First-principles data

* Cs2PbF2Cl2 (I4/mmm), (100) surface, 7.3 Å film: GGA-PBEsol ionization potential 5.12 eV